Calculated properties

Crystal & Symmetry & Functional & Result \\
\hline
YRu$_{2}$GeSi & I4mm, tetragonal & PET-OMat-S (machine-learned potential) & softest optical mode frequency at q = 0 (negative if unstable) 121.5 cm^-1 \\
MgZrIrAl & F$\bar{4}$3m, cubic & DFT (PBEsol) & softest optical mode frequency at q = 0 (negative if unstable) 150.8 cm^-1; ⟨ε$_{∞}$⟩ 19.24; zero-frequency electronic refractive index (directional average) 4.387; optical anisotropy Δn (n$_{e}$ − n$_{o}$) 0.000 \\
TaRu$_{3}$Si$_{2}$ & P4/mmm, tetragonal & PET-OMat-S (machine-learned potential) & softest optical mode frequency at q = 0 (negative if unstable) 48.88 cm^-1 \\
Pd$_{5}$Sn & Cmme, orthorhombic & DFT (PBEsol) & softest optical mode frequency at q = 0 (negative if unstable) 52.65 cm^-1 \\